Computed values

crystal	case	theory	remark	result
W on Ga's site with added H near the interface of amorphous Al2O3 on β-Ga2O3(-201)	0.3 Å into the β-Ga2O3 from interface 1	HSE	one site in one model; this method missed its lab check	one third of the trace of the 183W hyperfine tensor A, atom with the most spin, charge state +1 -86.5 MHz
H/Ge(111) at a coverage of one H on every top-layer Ge atom	etch step (*Ge)GeI3 + H(g) → *Ge• + GeHI3(g) (H• breaking the last Ge-Ge back bond), lateral cell size: 1.25 nm²	HSE06-D3(BJ)//r²SCAN+rVV10	its k-points omit Γ, so the gap may be too wide	calculated pre-reaction bandgap of the thin slab with surface states 1.57 eV; vacuum-referenced highest occupied eigenvalue of the slab prior to the step -5.37 eV; slab LUMO energy vs. vacuum before the reaction step -3.80 eV